r²SCAN predicts that the orthorhombic ZnTiN$_2$(110) surface [No. 33] has a surface energy of 1.67 J/m2.
RPBE gives orthorhombic ScPd$_2$Sn$_2$ [No. 59] (remark: −0.97 eV and −1.24 eV on other faces) an adsorption energy of OH by RPBE of -1.25 eV.
r²SCAN predicts that tetragonal Co$_8$Ni [No. 139] has a net magnetic moment of 1.73 μB/atom.
r²SCAN predicts that monoclinic Zr$_2$PtSi$_2$ [No. 12] has a formation energy of -1.09 eV/atom.
r2SCAN+rVV10, for its lowest face predicts that tetragonal CuIn$_3$As$_2$Se$_2$ [No. 115] has a surface energy of 0.37 J/m² and an ionisation energy of the face of 5.95 eV.
RPBE predicts that monoclinic Sr$_3$Ni$_2$Ga$_3$ [No. 12] (remark: +0.99 eV on another face) has an adsorption energy of H less that of OH by RPBE of 1.52 eV.
r²SCAN predicts that monoclinic Hf$_3$BTe$_3$ [No. 11] has a shear modulus of 42 GPa and a Young's modulus of 101 GPa.
r²SCAN predicts that monoclinic Y$_3$Zn$_7$Ga$_4$ [No. 12] has a formation energy of -0.49 eV/atom.
r2SCAN+rVV10, against HSE06's band edges predicts that platinum substituting for copper (Pt$_{Cu}$) in tetragonal Cu$_2$InAlTe$_4$ [No. 82] has a defect's acceptor level, above the valence-band top of 0.81 eV, a defect's deepest level, from the nearer band edge of 0.74 eV, a peak of the defect's emission of 0.75 eV and a defect's classical barrier to capture of 2.19 eV.
r²SCAN gives RuAsTe [P21/c] an energy of the cheapest swap of two unlike atoms of 0.60 eV.
G0W0@HSE06 with spin-orbit coupling gives tetragonal PbZrO$_4$ [No. 88] (start: HSE06) a calculated band gap of 3.49 eV.
r²SCAN gives monoclinic Mg$_{15}$TaSi$_{16}$O$_{48}$ [No. 8] a density of 4.43 g/cm³ and a cohesive energy of 5.79 eV/atom.